Within LAK on r2SCAN geometries, an O atom (bonded to 4 In; 3.68 Å from the defect) at an O vacancy (charge 0; the missing O was bonded to 4 In; nearest metals In at 1.8 Å, In at 2.0 Å, In at 2.4 Å, In at 2.7 Å and In at 3.9 Å) in amorphous indium gallium zinc oxide with an atomic ratio of In:Ga:Zn = 10:1:1 (remark: such values missed their lab check; a learned potential made the glass) is found to have a nuclear quadrupole coupling constant C_Q of ¹⁷O of 1.46 MHz.
An O atom (bonded to 2 In and 1 Ga; 3.15 Å from the defect) at an O vacancy (charge 0; the missing O was bonded to 2 In and 2 Ga; nearest metals Ga at 1.7 Å, In at 1.9 Å, Ga at 2.6 Å, In at 2.7 Å and Ga at 3.6 Å) in amorphous indium gallium zinc oxide with an atomic ratio of In:Ga:Zn = 2:3:1 was studied in r²SCAN (remark: such values missed their lab check; a learned potential made the glass), where its nuclear quadrupole coupling constant C_Q of ¹⁷O equals 4.85 MHz and its ηQ equals 0.64.
Within HSE06 on r2SCAN geometries, an O atom (bonded to 4 Ga; 3.14 Å from the defect) at an O vacancy (charge 0; the missing O was bonded to 3 Ga; nearest metals Ga at 1.5 Å, Ga at 1.7 Å, Ga at 2.9 Å, Ga at 3.0 Å and Zn at 3.5 Å) in amorphous oxide of Ga and Zn in the atomic ratio 5:1 (remark: such values missed their lab check; a learned potential made the glass) is found to have a nuclear quadrupole coupling constant C_Q of ¹⁷O of 2.44 MHz.
An O atom (bonded to 2 Ga and 1 Zn at 1.82 to 1.93 Å) in amorphous Ga-Zn oxide (Ga:Zn = 2:1) (defect-free, quenched sample 5) was studied in HSE06 on r2SCAN geometries (remark: such values missed their lab check; a learned potential made the glass), where its nuclear quadrupole coupling constant C_Q of ¹⁷O equals 5.37 MHz.
Within r²SCAN, an O atom (bonded to 3 Ga; 2.84 Å from the defect) at interstitial H (charge -1; as H on metal; nearest metals Ga at 1.5 Å, Ga at 2.7 Å, Ga at 2.9 Å, In at 3.2 Å and Ga at 3.3 Å) in amorphous oxide of In and Ga in the atomic ratio 1:5 (remark: such values missed their lab check; a learned potential made the glass; usually not the lowest form at this charge; includes a lasting rearrangement of the glass) is found to have a nuclear quadrupole coupling constant C_Q of ¹⁷O of 5.11 MHz and a ηQ of 0.35.
Within r²SCAN, an O atom (bonded to 1 In, 2 Ga and 1 Zn; to 2 Ga and 1 Zn without the defect; 3.96 Å from the defect) at an O vacancy holding two H (charge +2; as one H on metal and a hydroxyl; the missing O was bonded to 3 In and 1 Zn; nearest metals In at 2.0 Å, Zn at 2.3 Å, In at 2.4 Å, In at 2.8 Å and Zn at 2.8 Å) in amorphous indium gallium zinc oxide with an atomic ratio of In:Ga:Zn = 2:1:3 (remark: such values missed their lab check; a learned potential made the glass) is found to have a nuclear quadrupole coupling constant C_Q of ¹⁷O of 2.88 MHz and a ηQ of 0.73.
An O atom (bonded to 4 In at 2.09 to 2.39 Å) (the higher in coupling of 2 such) in amorphous oxide of In and Zn in the atomic ratio 5:1 (defect-free, quenched sample 3) was studied in r²SCAN (remark: such values missed their lab check; a learned potential made the glass), where its nuclear quadrupole coupling constant C_Q of ¹⁷O equals 2.44 MHz and its ηQ equals 0.18.
An O atom (bonded to 2 Ga and 1 Zn; 2.92 Å from the defect) at an O vacancy (charge +2; the missing O was bonded to 3 Zn; nearest metals Zn at 2.1 Å, Zn at 2.7 Å, Zn at 2.7 Å, Ga at 3.2 Å and Zn at 3.3 Å) in amorphous oxide of Ga and Zn in the atomic ratio 1:2 was studied in HSE06 on r2SCAN geometries (remark: such values missed their lab check; a learned potential made the glass; includes a lasting rearrangement of the glass), where its nuclear quadrupole coupling constant C_Q of ¹⁷O equals 4.90 MHz.